First-principles data

[LAK on r2SCAN geometries] amorphous In-Ga mixed oxide with a molar In-to-Ga ratio of 1:5, H atom (of a hydroxyl; nearest O at 0.986 and 1.80 Å; its O has Ga at 1.91 Å (which has 5 O), Ga at 1.96 Å (5 O)) at interstitial H (charge -1; as a hydroxyl; nearest metals Ga at 2.4 Å, Ga at 2.5 Å, Ga at 2.5 Å, Ga at 2.7 Å and Ga at 2.8 Å) (remark: such values missed their lab check, which had only other elements; a learned potential made the glass; metals trap two of the electrons, and in HSE06 such forms are almost never as stable as charge +1): quadrupolar coupling C_Q(²H) = 0.222 MHz, ηQ = 0.07
[LAK on r2SCAN geometries] In-Ga-Zn oxide (amorphous, 3:1:2 metal atomic ratio), H atom (of a hydroxyl; nearest O at 1.015 and 1.53 Å; its O has Ga at 1.86 Å (which has 5 O), In at 2.11 Å (6 O)) at interstitial H (charge +1; as a hydroxyl; nearest metals Ga at 2.3 Å, In at 2.7 Å, In at 2.7 Å, In at 2.9 Å and In at 2.9 Å) (remark: such values missed their lab check, which had only other elements; a learned potential made the glass; includes a lasting rearrangement of the glass): quadrupolar coupling C_Q(²H) = 0.154 MHz, ηQ = 0.14
[r2SCAN meta-GGA] amorphous In-Zn mixed oxide with a molar In-to-Zn ratio of 5:1, H atom (neighbours In at 1.86 Å (which has 4 O), In at 2.06 Å (5 O), In at 2.33 Å (5 O); nearest O at 2.53 and 2.63 Å) at an O vacancy holding one H (charge +1; as H on metal; the missing O was bonded to 3 In; nearest metals In at 2.0 Å, In at 2.0 Å, In at 2.2 Å, Zn at 3.3 Å and In at 3.6 Å) (remark: such values missed their lab check, which had only other elements; a learned potential made the glass): quadrupolar coupling C_Q(²H) = 0.055 MHz, ηQ = 0.28
[HSE06 on r2SCAN geometries] amorphous In-Zn mixed oxide with a molar In-to-Zn ratio of 1:3, H atom (neighbours Zn at 1.62 Å (which has 3 O), Zn at 1.87 Å (4 O), In at 2.32 Å (4 O); nearest O at 2.47 and 2.60 Å) at an O vacancy holding one H (charge -1; as H on metal; the missing O was bonded to 2 In and 1 Zn; nearest metals Zn at 1.9 Å, In at 2.1 Å, In at 2.2 Å, Zn at 2.6 Å and Zn at 2.9 Å) (remark: such values missed their lab check, which had only other elements; a learned potential made the glass; it may ionize in a larger cell; metals trap two of the electrons, and in HSE06 such forms are almost never as stable as charge +1): quadrupolar coupling C_Q(²H) = 0.063 MHz, ηQ = 0.34
[LAK on r2SCAN geometries] amorphous Ga-Zn mixed oxide with a molar Ga-to-Zn ratio of 1:2, H atom (neighbours Zn at 1.69 Å (which has 3 O), Ga at 1.79 Å (4 O); nearest O at 2.46 and 2.51 Å) at interstitial H (charge -1; as H on metal; nearest metals Zn at 1.7 Å, Ga at 1.8 Å, Ga at 2.7 Å, Zn at 2.8 Å and Zn at 3.0 Å) (remark: such values missed their lab check, which had only other elements; a learned potential made the glass; usually not the lowest form at this charge; includes a lasting rearrangement of the glass): quadrupolar coupling C_Q(²H) = 0.064 MHz, ηQ = 0.17
[r2SCAN meta-GGA] amorphous In-Ga mixed oxide with a molar In-to-Ga ratio of 2:1, H atom (neighbours Ga at 1.61 Å (which has 3 O), Ga at 1.83 Å (4 O); nearest O at 2.50 and 2.50 Å) at an O vacancy holding two H (charge +2; as one H on metal and a hydroxyl; the missing O was bonded to 2 In and 2 Ga; nearest metals Ga at 1.8 Å, Ga at 1.9 Å, In at 2.7 Å, In at 3.2 Å and Ga at 3.5 Å) (remark: such values missed their lab check, which had only other elements; a learned potential made the glass; includes a lasting rearrangement of the glass): quadrupolar coupling C_Q(²H) = 0.079 MHz, ηQ = 0.34
[LAK on r2SCAN geometries] amorphous In-Zn mixed oxide with a molar In-to-Zn ratio of 1:5, H atom (of a hydroxyl; nearest O at 0.968 and 1.93 Å; its O has Zn at 1.98 Å (which has 4 O), Zn at 2.01 Å (5 O), Zn at 2.14 Å (5 O)) at interstitial H (charge -1; as a hydroxyl; nearest metals Zn at 2.2 Å, Zn at 2.3 Å, Zn at 2.4 Å, Zn at 2.4 Å and Zn at 2.5 Å) (remark: such values missed their lab check, which had only other elements; a learned potential made the glass; metals trap two of the electrons, and in HSE06 such forms are almost never as stable as charge +1; includes a lasting rearrangement of the glass): quadrupolar coupling C_Q(²H) = 0.279 MHz, ηQ = 0.03
[LAK on r2SCAN geometries] In-Ga-Zn oxide (amorphous, 5:1:3 metal atomic ratio), H atom (neighbours In at 1.84 Å (which has 4 O), In at 1.89 Å (5 O); nearest O at 2.56 and 2.75 Å) at an O vacancy with one H 2.5 Å away (charge -1; as H on metal; the missing O was bonded to 2 In, 1 Ga and 1 Zn; the metals nearest to the vacant site are In at 1.8 Å, In at 1.9 Å, In at 2.7 Å, In at 3.3 Å and Ga at 3.6 Å) (remark: such values missed their lab check, which had only other elements; a learned potential made the glass; it may ionize in a larger cell; metals trap two of the electrons, and in HSE06 such forms are almost never as stable as charge +1): quadrupolar coupling C_Q(²H) = 0.079 MHz, ηQ = 0.09
[r2SCAN meta-GGA] amorphous In-Zn mixed oxide with a molar In-to-Zn ratio of 1:1, H atom (neighbours Zn at 1.61 Å (which has 3 O), In at 2.04 Å (6 O); nearest O at 2.47 and 2.65 Å) at interstitial H (charge -1; as H on metal; nearest metals Zn at 1.6 Å, In at 2.0 Å, In at 2.7 Å, Zn at 2.7 Å and Zn at 2.8 Å) (remark: such values missed their lab check, which had only other elements; a learned potential made the glass; usually not the lowest form at this charge; includes a lasting rearrangement of the glass): quadrupolar coupling C_Q(²H) = 0.067 MHz, ηQ = 0.21
[HSE06 on r2SCAN geometries] low-density non-crystalline InGaZnO₄ (mass density 5.53 g/cm³), H atom (of a hydroxyl; nearest O at 0.983 and 1.66 Å; its O has Ga at 1.88 Å (which has 4 O), Zn at 2.00 Å (3 O)) at two interstitial H from a split H2 (charge 0; as one H on metal and a hydroxyl; the metals nearest to either H are Zn at 1.7 Å, Zn at 1.7 Å, Zn at 2.3 Å, Ga at 2.4 Å and Ga at 2.6 Å) (remark: such values missed their lab check, which had only other elements; a learned potential made the glass): quadrupolar coupling C_Q(²H) = 0.234 MHz, ηQ = 0.02
[r2SCAN meta-GGA] In-Ga-Zn oxide (amorphous, 10:1:1 metal atomic ratio), H atom (neighbours In at 1.74 Å (which has 4 O), Zn at 2.19 Å (4 O); nearest O at 2.75 and 2.76 Å) at interstitial H (charge -1; as H on metal; nearest metals In at 1.7 Å, Zn at 2.2 Å, Ga at 3.0 Å, In at 3.1 Å and In at 3.5 Å) (remark: such values missed their lab check, which had only other elements; a learned potential made the glass; usually not the lowest form at this charge; includes a lasting rearrangement of the glass): quadrupolar coupling C_Q(²H) = 0.063 MHz, ηQ = 0.04
[r2SCAN meta-GGA] In-Ga-Zn oxide (amorphous, 2:1:3 metal atomic ratio), H atom (neighbours Ga at 1.82 Å (which has 4 O), In at 1.88 Å (5 O); nearest O at 2.37 and 2.42 Å; H at 1.58 Å) at an O vacancy with two H 3.6 and 3.9 Å away (charge +2; as one H on metal and a hydroxyl; the missing O was bonded to 1 In and 3 Zn; the metals nearest to the vacant site are Zn at 1.7 Å, Zn at 2.2 Å, Zn at 2.2 Å, In at 2.5 Å and Zn at 3.0 Å) (remark: such values missed their lab check, which had only other elements; a learned potential made the glass): quadrupolar coupling C_Q(²H) = 0.065 MHz, ηQ = 0.28